Calculated properties

PBEsol run on In2STe2 in Imm2, No. 44, (100) face, 6.5 Å film finished: electron affinity = 4.3 eV
HISS+SOC run on Zr2TiO6 in P42/mnm, No. 136, (100) face, 7.1 Å film finished: electron affinity = 4.0 eV
AM05 run on RhPSe in P213, No. 198, (001) face, 11.6 Å film finished: electron affinity = 4.7 eV
vdW-DF2 run on NiRe2O8 in P-3m1, No. 164, two-dimensional structure, 2 layers finished: electron affinity = 6.0 eV
PBEsol run on CsAu2F7 in C2/c, No. 15, (001) face, 9.4 Å film finished: electron affinity = 5.8 eV
LDA run on antifluorite Mg2C, (111) face, 9.4 Å film finished: electron affinity = 1.9 eV
PBEsol run on KSrRhH6 in F-43m, No. 216, (110) face, 10.8 Å film finished: electron affinity = 2.2 eV
HSE06 run on CaZrV2O8 in I-4m2, No. 119, (100) face, 3.5 Å film finished: electron affinity = 3.7 eV
r²SCAN run on NaBeP in P63/mmc, (11-20) surface, 9.2 Å film finished: electron affinity = 2.8 eV
r²SCAN run on Li4SrBi2 in R-3m, (11-20) surface, 7.2 Å film finished: electron affinity = 3.3 eV
HSEsol run on CuBiS2 in Fdd2, No. 43, (100) face, 7.6 Å film finished: electron affinity = 3.1 eV
PBEsol run on CsNaPH in P3m1, No. 156, (11-20) face, 10.2 Å film finished: electron affinity = 2.0 eV
HSE06 run on LiScF4 in I41/a, (001) surface, 10.0 Å film finished: electron affinity = 2.3 eV
LDA run on Ga3AlPSb3 in P3m1, No. 156, (11-20) face, 8.4 Å film finished: electron affinity = 4.0 eV
PBEsol run on Sr2OTe in Cmcm, No. 63, (110) face, 12.2 Å film finished: electron affinity = 2.6 eV
PBEsol run on Cs2NiCl5 in I4mm, No. 107, (100) face, 18.0 Å film finished: electron affinity = 5.6 eV
HSE06+D3(BJ) run on Ga2SeS in P2/m, No. 10, two-dimensional structure, 2 layers finished: electron affinity = 3.5 eV
r2SCAN+SOC run on CaZrP2 in R3m, No. 160, (11-20) face, 9.4 Å film finished: electron affinity = 3.9 eV
r²SCAN run on Ba2Zn2PAsO in Cm, No. 8, (010) face, 4.0 Å film finished: electron affinity = 2.3 eV
r2SCAN+D3(BJ)-ATM run on MgSb2F8, two-dimensional structure finished: electron affinity = 1.2 eV
r²SCAN run on Sr2CdSb2 in Cmc21, No. 36, (100) face, 4.7 Å film finished: electron affinity = 3.2 eV
LDA run on Cd3Zn2S2Te3 in Imm2, No. 44, (100) face, 6.4 Å film finished: electron affinity = 4.3 eV
PBEsol run on paratellurite (TeO2), (101) face, 4.1 Å film finished: electron affinity = 3.7 eV
PBEsol+D3 run on Bi4S5Se in C2/m, (010) surface, 4.0 Å film finished: electron affinity = 4.1 eV
HISS run on Pb3CdSeTe3 in Cm, No. 8, (010) face, 11.0 Å film finished: electron affinity = 3.9 eV
HSE06 run on double perovskite La2CoMnO6 in P21/c, No. 14, (010) face, 10.8 Å film finished: electron affinity = 4.0 eV
PBEsol run on LaBS3 in P21/m, No. 11, (100) face, 15.1 Å film finished: electron affinity = 4.2 eV
r2SCAN+rVV10 run on HfZr2S3Se3 in R3, No. 146, two-dimensional structure, 2 layers (remark: doubtful) finished: electron affinity = 5.2 eV
PBEsol run on BeZn4S5 in I-4m2, (100) surface, 7.4 Å film finished: electron affinity = 3.4 eV
vdW-DF2 run on Ga2AlPAs2 in Imm2, No. 44, (010) face, 7.9 Å film finished: electron affinity = 4.0 eV
HISS run on Na4CdAs2 in R-3m, No. 166, (11-20) face, 5.1 Å film finished: electron affinity = 2.2 eV
r²SCAN run on BeCdSe2 in I-42d, No. 122, (110) face, 8.0 Å film finished: electron affinity = 3.5 eV